CsGaF4 [P4/mmm] by r2SCAN+D4 -> static dielectric constant 7.7
triclinic Ge$_3$Se$_4$O$_2$ [P1, No. 1], +2.4% biaxial strain in the (010) plane, other dimensions held by DFT (r2SCAN) (remark: without LO-TO splitting) -> ω$_{max}$(Γ) 787 1/cm
triclinic ordered AgAl$_{0.5}$Ga$_{0.5}$S$_{1.5}$Te$_{0.5}$ [P1, No. 1] by DFT (PBEsol) -> computed bandgap energy 1.11 eV
ZrAl3-type Pd$_3$In, +2% uniaxial strain along [001], other dimensions held by hybrid DFT (HSE06) -> average DOS within approximately ±0.2 eV of the Fermi level 0.145 states/eV per atom, strain energy 3.755 meV/atom, applied uniaxial stress (σ > 0 for tension) 3.645 GPa
rhombohedral YWN$_3$ [R3c, No. 161], -2% uniaxial strain along [11-20] by rev-vdW-DF2 -> cell volume per atom 12.1 Å³/atom
trigonal AlLaNi$_2$As$_2$ [P$\bar{3}$m1, No. 164] by DFT (PBEsol) (remark: without LO-TO splitting) -> ω$_{max}$(Γ) 284 1/cm
AgAlSnSe4 [I-4] by DFT (PBEsol) (remark: doubtful) -> average high-frequency dielectric constant 8.878, long-wavelength index of refraction (isotropic average) 2.980
BaSiN2 [I-42d], +1.6% biaxial strain in the (110) plane by hybrid DFT (HSE06) (remark: without LO-TO splitting) -> ω$_{max}$(Γ) 997 1/cm